Simulation summary

TlCu15Zn8Ge8S32 [P-4, #81], carriers: holes
functional: HSE06 with spin-orbit coupling where it matters, at 300 K
density of states effective mass of holes calculated with the HSE06 hybrid functional: 4.05 m₀

LaNi3Ge2(10-14) surface [P6_3/mmc, #194]
functional: r2SCAN
remark: on (10−14), with the saddle 0.29 eV below the gas
dissociative adsorption barrier of gas-phase H2 (r2SCAN): 0 eV